Simulation summary

compound, space group, case, measured, functional, remark, theoretical band gap [eV]
C₂H₆S₂, P2₁2₁2₁, -, -, HSE06+D3(BJ), -, 5.4
GeC2N2Se2, P-1, -, -, DFT-HSE06, -, 2.7
ZnAu₂Ba₂, C2/m, "+1.6% biaxial strain in the (001) plane, other dimensions held", -, WC, -, 0.0
Al₂Na₂As₃, P2₁/c, -, -, DFT-HSE06, -, 1.9
Mg₄CaBaP₄, Cmme, -, -, DFT-PBEsol, -, 0.4
AlCs₃F₆, I4/mmm, -, -, DFT-HSE06, -, 7.7
Fe₂TiSr₃O₉, P4/mmm, -1.6% uniaxial strain along [110], -, DFT-HSE06, -, 0.0
KBe2F5, C2, "+1% uniaxial strain along [001], other dimensions held", -, mTASK, -, 12.7
C8H18N2Te4, C2/m, at 2 GPa, -, revTPSS, -, 0.4
PN₂Cl₅, P1, at 1.5 GPa, -, HSE06+D3, -, 4.3
In2S3, Pnma, -, "In2S3 (β, I41/amd): band gap = 2.0 eV", HSE06+D3(BJ), -, 2.3
HP-clinoenstatite MgSiO₃, -, +1% biaxial strain in the (100) plane, "unstrained MgSiO3 (enstatite, Pbca): band gap = 8.8 eV (300 K, normal-incidence specular reflectance)", DFT-HSE06, -, 6.5
CoW₅, Cmmm, -0.75% uniaxial strain along [100], -, DFT-HSE06, -, 0.0
stannite SnHgCu₂Te₄, -, -1.5% biaxial strain in the (100) plane, -, DFT-r2SCAN, -, 0.0
SnCd₅Ca₅Li, Imm2, -, -, GAM, -, 0.0
BaHSeBr, P6₃mc, -, -, r2SCANh, -, 4.1
UCs₂O₄, I4/mmm, -, -, optB88-vdW, -, 1.8
BaSiBr₆, Fm3̄m, -, -, DFT-HSE06, -, 2.6
Cd₃ZnS₄, I4̄2m, -, -, DFT-HSE06, -, 2.3
Yb2Co3NiSi4, C222, -, -, BEEF-vdW, 4f levels left out, 0.0
Al₂TaTi₃N₂, P3m1, -, -, TM, -, 0.0
GeC, P3m1, -, -, GFN1-xTB (tight binding), -, 3.0
Al₇InAs₇P, Cm, -, -, DFT-r2SCAN, -, 1.7
TaLaSrBaO₆, Cm, +3% uniaxial strain along [001], -, sX-LDA, -, 4.8
PbNiK₂O₄, P2/m, spins alternating (100) planes, -, DFT-HSE06, -, 2.4
Mo₅Sc, C2/m, -, -, HISS, -, 0.0
In2Ga2SSe3, Pm, -3.6% biaxial strain in the (001) plane, -, N12-SX, -, 2.4
thortveitite-type Sc₂Si₂O₇, -, -, -, DFT-HSE06, -, 6.5
Bi2RuFeO6, P4/mmm, at 5 GPa, -, OFR2, -, 0.0
Pt₄Ru₄Mo₄W₃Ta, Immm, -1.5% biaxial strain in the (001) plane, -, DFT-HSE06, -, 0.0
Ni₂Ge₂TeSe, P2₁, on the lattice of Pt2Ge2TeSe, -, DFT-HSE06, -, 0.0
SnZr₂La, Cmcm, -, -, DFT-HSE06, -, 0.0